First-principles data

Sc2Cu2Bi (P4/mbm); r2SCAN; density of electronic states at εF: 0.31 per eV per atom
Ti₃Nb₃Au (P1̄); r2SCAN; minimum titanium–niobium bond distance d_min: 2.70 Å; distance between nearest titanium atoms: 2.71 Å; distance between nearest niobium atoms: 2.73 Å; minimum titanium–gold bond distance d_min: 2.73 Å
RbKWS₄ (P2₁/m); r2SCAN+rVV10; valence-band separation Ev1 − Ev2: 0.00 eV
ordered ZnTe₀.₅Se₀.₅ (P4̄m2); r2SCAN+rVV10; electron band mass: 0.14 mₑ
Ni₁₂Pd₂Ge₇ (P6̄); r2SCAN; minimum nickel–germanium bond distance d_min: 2.28 Å; minimum palladium–germanium bond distance d_min: 2.72 Å
C₃₀H₂₄F₆N₈O₈S₂Zn (P1̄); r2SCAN+rVV10; mean Bader charge on fluorine atoms: -0.68 e
CaSc₄S₆ (Cmcm); r2SCAN; ε″ (interband, 0.5 eV): 8.5; ε″ (interband, 0.75 eV): 7.5; ε″ (interband, 1 eV): 8.2; ε″ (interband, 1.25 eV): 8.4; ε″ (interband, 1.5 eV): 3.4; ε″ (interband, 2 eV): 1.1
C₁₄H₁₅NO₂S₂ (P2₁); r2SCAN+rVV10; V/N: 10 Å³ per atom
Ba₅LaSi₆ (Pnma); r2SCAN; incompressibility: 35 GPa
Y4PdTeSe2 (P2/m); r2SCAN+rVV10; average Bader volume of Y: 16.3 Å^3; average Bader volume of Pd: 34.1 Å^3; average Bader volume of Te: 38.0 Å^3; average Bader volume of Se: 32.3 Å^3
LaPdCu2Ga2 (Cmmm); r2SCAN; ε″ (interband, 0.5 eV): 71; ε″ (interband, 0.75 eV): 36; ε″ (interband, 1 eV): 27; ε″ (interband, 1.25 eV): 19; ε″ (interband, 1.5 eV): 17; ε″ (interband, 2 eV): 13
Rb₂TlPbF₆ (C2); r2SCAN shifted to the HSE06 gap; calculated absorption threshold measured from the band-gap energy: 0.35 eV; direct absorption edge (α = 10 μm⁻¹): 1.17 eV; optical absorption coefficient for vertical transitions at a wavelength of 589 nm: 0.0088 per μm; ideal solar cell efficiency for a 0.5 μm thick absorber with direct absorption only: 15.4 %
KFeHfS₃ (P2₁/m); r2SCAN; electron m* (∥ b): 0.36 mₑ; me* (17° from a*): 1.4 mₑ; effective electron mass at 17° to the c direction: 2.6 mₑ
Sc₃Sn (Pmmn); r2SCAN; density of electronic states at εF: 0.43 per eV per atom
La₂RuIn (Amm2); r2SCAN; minimum lanthanum–ruthenium bond distance d_min: 2.34 Å; minimum ruthenium–indium bond distance d_min: 2.86 Å
AcCoIrO6 (P312); r2SCAN+U; C11: 239 GPa; C12: 127 GPa; C13: 104 GPa; C33: 192 GPa; C44: 55.5 GPa; C15: 25.0 GPa
zirconium(III) iodide (P6₃/mcm); r2SCAN+rVV10; bare Drude plasma energy: 2.24 eV; minimum principal-axis bare plasma energy ħω_p,min: 0.76 eV; ħω of the lowest plasmon: 1.55 eV; spectral width of the transmission window above the plasmon: 1.43 eV; αs (opaque sample): 74 %; luminous transmittance T_lum for a 10 nm thin film: 88 %
HfV2 (I4/mmm); r2SCAN; Hf 5d partial density of states at the Fermi level per eV per Hf atom: 0.62; V 3d partial density of states at the Fermi level per eV per V atom: 0.81
BiCrSe₂ (R3̄m); r2SCAN+rVV10; ε″ (interband, 3 eV): 13; ε″ (interband, 5 eV): 7.1
Sn₂OF₅ (C2/m); r2SCAN; incompressibility: 57 GPa
Pd₄PtBi₂ (C2/m); r2SCAN; worst-axis ρ0λ: 29.0 ×10⁻¹⁶ Ω m²
K₃Tb₃PaS₈ (R3̄m); r2SCAN+rVV10 shifted to the HSE06 gap; index of refraction at 589 nm for light polarized perpendicular to the c-axis: 2.31; index of refraction for c-polarized light (589 nm): 2.03
La₅Ga (C2/m); r2SCAN; rigidity modulus: 14.7 GPa; modulus of elasticity in tension: 37.5 GPa; ν: 0.28; ρ: 6.13 g/cm^3; bulk modulus: 27.7 GPa; universal anisotropic index: 1.3
YMn₂Ga₅ (I4/mmm); r2SCAN; mean Bader charge on yttrium atoms: 1.46 e; mean Bader charge on manganese atoms: 0.33 e; mean Bader charge on gallium atoms: -0.43 e
Y₅Cu₄Al (P4/mmm); r2SCAN; real permittivity ε′ at 633 nm: -0.87; imaginary dielectric function ε2(633 nm): 13
epsilon-magnesium phosphate hydroxide; r2SCAN; valence-band separation Ev1 − Ev2: 0.00 eV
ScGaO₃ (C2/c); r2SCAN; number of 3d electrons per scandium atom in filled states: 1.1; mean energy of the filled scandium 3d states measured from the valence band edge: -2.66 eV; number of 4s electrons per gallium atom in filled states: 0.5; mean energy of the filled gallium 4s states measured from the valence band edge: -5.51 eV; number of 4p electrons per gallium atom in filled states: 0.7; mean energy of the filled gallium 4p states measured from the valence band edge: -3.36 eV
MgTiCo₄ (F4̄3m); r2SCAN; ε″ (interband, 3 eV): 18; ε″ (interband, 5 eV): 6.0
TlNdSe₂ (R3̄m); r2SCAN+rVV10; mean Bader charge on thallium atoms: 0.57 e; mean Bader charge on neodymium atoms: 1.86 e; mean Bader charge on selenium atoms: -1.22 e
Sr₄SbAsO (I4mm); r2SCAN+rVV10; As quadrupolar coupling magnitude: 25.2 MHz; max. NQR freq. (As): 12.6 MHz; O-site Vzz: 2.99 ×10²¹ V/m²; oxygen electric field gradient (EFG) asymmetry parameter: 0.00; O quadrupolar coupling magnitude: 1.85 MHz; max. NQR freq. (O): 0.555 MHz
MnCoZn2 (I4/mmm); r2SCAN; worst-axis ρ0λ: 91.0 ×10⁻¹⁶ Ω m²
CuHgSCl (Pmma); r2SCAN+rVV10; number of 3d electrons per copper atom in filled states: 9.8; mean energy of the filled copper 3d states measured from the valence band edge: -1.40 eV; number of 5d electrons per mercury atom in filled states: 9.9; mean energy of the filled mercury 5d states measured from the valence band edge: -7.37 eV; number of 3p electrons per sulfur atom in filled states: 4.8; mean energy of the filled sulfur 3p states measured from the valence band edge: -4.38 eV